DFT results

LDA on r²SCAN+rVV10 geometries gives an (010)-oriented 180° domain boundary in polar orthorhombic Hf<sub>0.375</sub>Zr<sub>0.625</sub>O<sub>2</sub>, space group Pca2_1 (tetragonal component switched, polar layers matched across the boundary, locally orthorhombic Pbca, one sample of random alloy disorder on 168 sites) (remark: not checked against measurements) a σ<sub>DW</sub> of -30 mJ/m² and a mean barrier for the wall to move one step, held flat (with oxygen staying in its cation tetrahedron) of 541 mJ/m². RPBE//rev-vdW-DF2 predicts that dissociation of adsorbed SiCl<sub>2</sub>F<sub>2</sub> into adsorbed SiClF<sub>2</sub> and an adsorbed Cl atom on Ni-terminated δ-Ni<sub>2</sub>Si(100) (axes b < a < c) (remark: not checked against measurements) has a ΔE<sub>rxn</sub> (species adsorbed separately) of -1.04 eV. ωB97M-V//ωB97X-D3(BJ) gives the gas-phase dissociative electron attachment e⁻ + ZnH(OEt) → ZnH⁻ + OEt (remark: not checked against measurements; a structure keeps a stray imaginary mode) a thermochemical threshold E<sub>th</sub>(0 K) of 2.83 eV. LAK on r²SCAN geometries predicts that an In atom (bonded to 4 O; 3.67 Å from the defect) at an O vacancy (charge +2; the missing O was bonded to 1 In and 2 Ga; nearest metals Ga at 1.9 Å, Ga at 2.0 Å, In at 2.4 Å, Ga at 3.3 Å and Ga at 3.5 Å) in amorphous InGaZnO4 of low density (4.75 g/cm³) (remark: such values missed their lab check, which had only other elements; a learned potential made the glass; the sign means little, as η is near 1) has a ¹¹⁵In quadrupolar coupling constant C_Q of 350 MHz.